Simulation summary

Boltzmann equation in the hybrid HSE06 run on triclinic SiTe2O8 (P-1), temperature: 300 finished: phonon thermal conductivity κph at 300 K in the direction of poorest heat conduction, calculated with HSE06 = 13.5 W/mK, HSE06 Boltzmann-transport lattice thermal conductivity anisotropy (highest/lowest direction) at 300 K = 1.99, average phonon linewidth-to-frequency ratio at 300 K from the Boltzmann transport equation with HSE06 = 0.78 %, fractional contribution of the wave-like channel to κph at T = 300 K (BTE, HSE06 force constants) = 1.30 %